Calculated properties

Q: What does HSE06 give for NiRh2CoLa2 in C2/m?
A: The average DOS within approximately ±0.2 eV of the Fermi level is 0.534 states/eV per atom.

Q: What does PBEsol give for Ga2S2Te in I41md (+1.5% biaxial strain in the (110) plane, other dimensions held) (remark: without LO-TO splitting)?
A: The highest Γ-point phonon frequency is 368 cm⁻¹.

Q: What does PBEsol give for RbLiSnCl6 in P312 (at 2 GPa)?
A: The static k value is 5.8.

Task: estimate the r2SCAN result for Ni2Cu3Ru in P3m1.
Answer: lowest optical phonon frequency at Γ (imaginary shown as negative) 58.70 cm⁻¹